Calculated properties

optB88-vdW//rev-vdW-DF2 predicts that the CH2CHCH2* + O* → CH2CHCH* + OH* step on the (100) surface of Ir (remark: the same calculation in rev-vdW-DF2 missed its lab check) has an activation barrier from the separately adsorbed reactants of 0.96 eV.
rev-vdW-DF2 predicts that the surface reaction (CH3)3CNH2(ads) + O(ads) → CH3C(CH2)(CH3)NH2(ads) + OH(ads) on Mo(110) bearing 10.7 preadsorbed O per nm² (in-plane cell area 1.12 nm²) (remark: this method missed its lab check on clean surfaces' barriers; the layer has a lower arrangement that the search missed; the layer rearranges into a higher form than its reference, and a lower one may exist) has an activation barrier from the separately adsorbed reactants of 1.55 eV and an energy of the transition state less that on the clean surface, both relative to the gas of 0.48 eV.
r²SCAN+rVV10//rev-vdW-DF2 predicts that the reaction C2H2* + O* → CHC* + OH* on Rh(100) (remark: the same calculation in rev-vdW-DF2 missed its lab check) has an activation barrier from the separately adsorbed reactants of 1.37 eV.
RPBE//rev-vdW-DF2 predicts that the reaction Pt(cod)* + O* → Pt(cyclo[CH2CH2CHCHCH2CHCHCH])* + OH* on Pt(111) (cod: 1,5-cyclooctadiene) has an activation barrier from the separately adsorbed reactants of 1.47 eV.
RPBE//rev-vdW-DF2 predicts that the surface reaction Ru(CH2CHCHCH2)(CO)3(ads) + O(ads) → Ru(CH2CHCHCH2)(CO)2(ads) + CO2(ads) on Ru(0001) bearing 10.1 preadsorbed O per nm² (in-plane cell area 1.59 nm²) (remark: a ligand is bound by another atom than usual; the barrier may be too high, as the path starts above the reactants' lowest state; the barrier may be too low, as DFT didn't follow the whole path; a lower path may have been missed) has an activation barrier from the separately adsorbed reactants of 1.10 eV.